First-principles data

Crystal, Space group, measured, Method, Heat of formation [eV atom⁻¹]
YAu₂Ga₂, I4/mmm, -, r²SCAN, -0.64
NaScBr₃, P1̄, -, r2SCAN+rVV10, -1.74
Ce₂UP₃, P3̄m1, -, r2SCAN+rVV10, -1.58
Sr₃Ni₂PuO₉, P3̄m1, -, r2SCAN+U, -2.45
Hf₆RhBi₂, P6̄2m, -, r²SCAN, -0.38
NaVF₃, Pnma, -, r2SCAN+U, -3.01
Sc₅Ga₂Sn₂, Cmce, -, r²SCAN, -0.68
Cu₂InBr₈, C2/m, -, r2SCAN+rVV10, -0.48
NaLi₃SiO₄, I4₁/a, -, r²SCAN, -2.51
U₆ON₅, C2/m, -, r²SCAN, -1.71
ferroelectric CsH₂PO₄, -, CsH2PO4 (P21/m): formation enthalpy -374 kcal/mol (298 K), r²SCAN, -1.96
BaZn₃, Pmmn, -, r²SCAN, -0.22